compound, symmetry, method, result
C₂₆H₃₆MnN₂O₁₄, P1̄, r²SCAN+rVV10, field gradient Vzz (N) -8.21 ×10²¹ V/m²; field gradient's asymmetry (N) 0.16; quadrupole coupling size (N) 4.06 MHz; highest NQR line (N) 3.21 MHz; field gradient Vzz (Mn) 2.87 ×10²¹ V/m²; field gradient's asymmetry (Mn) 0.74
Zr2TiNbN, P4/mmm, DFT-r2SCAN, field gradient Vzz (N) -2.01 ×10²¹ V/m²; field gradient's asymmetry (N) 0.00; quadrupole coupling size (N) 0.993 MHz; highest NQR line (N) 0.744 MHz
TlNpTiCl₆, P3̄1c, r²SCAN+U, field gradient Vzz (Tl) -3.67 ×10²¹ V/m²; field gradient's asymmetry (Tl) 0.21; field gradient Vzz (Ti) 4.37 ×10²¹ V/m²; field gradient's asymmetry (Ti) 0.01; quadrupole coupling size (Ti) 26.1 MHz; highest NQR line (Ti) 5.59 MHz
RbNa₂GaP₂, Ibam, r²SCAN+rVV10, field gradient Vzz (P) 4.81 ×10²¹ V/m²; field gradient's asymmetry (P) 0.80
Y₂MgRh₅Ge₂, P4/mbm, DFT-r2SCAN, field gradient Vzz (Ge) -2.85 ×10²¹ V/m²; field gradient's asymmetry (Ge) 0.31; quadrupole coupling size (Ge) 13.5 MHz; highest NQR line (Ge) 2.24 MHz
Sr₂Ca₃Ga₅Si₅, P6̄m2, DFT-r2SCAN, field gradient Vzz (Sr) 0.90 ×10²¹ V/m²; field gradient's asymmetry (Sr) 0.00; quadrupole coupling size (Sr) 6.61 MHz; highest NQR line (Sr) 1.10 MHz
Na₂AgPuBr₆, P2₁/c, r²SCAN+U, field gradient Vzz (Na) -0.45 ×10²¹ V/m²; field gradient's asymmetry (Na) 0.91; quadrupole coupling size (Na) 1.13 MHz; highest NQR line (Na) 0.635 MHz; field gradient Vzz (Ag) 3.91 ×10²¹ V/m²; field gradient's asymmetry (Ag) 0.51
Cr5Co6Ru, Cmmm, DFT-r2SCAN, field gradient Vzz (Ru) 0.52 ×10²¹ V/m²; field gradient's asymmetry (Ru) 0.55; quadrupole coupling size (Ru) 5.75 MHz; highest NQR line (Ru) 1.64 MHz
TlBe₂PuF₈, P1̄, r²SCAN+U, field gradient Vzz (Tl) 5.89 ×10²¹ V/m²; field gradient's asymmetry (Tl) 0.57; field gradient Vzz (Be) -0.38 ×10²¹ V/m²; field gradient's asymmetry (Be) 0.31; quadrupole coupling size (Be) 0.491 MHz; highest NQR line (Be) 0.249 MHz
VPd14Sn, P4/mmm, DFT-r2SCAN, field gradient Vzz (V) -1.20 ×10²¹ V/m²; field gradient's asymmetry (V) 0.00; quadrupole coupling size (V) 1.51 MHz; highest NQR line (V) 0.324 MHz; field gradient Vzz (Sn) -2.03 ×10²¹ V/m²; field gradient's asymmetry (Sn) 0.00
YCo₂GeC, Cmcm, DFT-r2SCAN, field gradient Vzz (Y) 3.27 ×10²¹ V/m²; field gradient's asymmetry (Y) 0.90; field gradient Vzz (Co) 4.38 ×10²¹ V/m²; field gradient's asymmetry (Co) 0.27; quadrupole coupling size (Co) 44.5 MHz; highest NQR line (Co) 9.46 MHz
C₁₆H₁₃FO₂S, P1̄, r²SCAN+rVV10, field gradient Vzz (S) -19.5 ×10²¹ V/m²; field gradient's asymmetry (S) 0.21; quadrupole coupling size (S) 32.7 MHz; highest NQR line (S) 16.5 MHz; field gradient Vzz (F) 27.4 ×10²¹ V/m²; field gradient's asymmetry (F) 0.15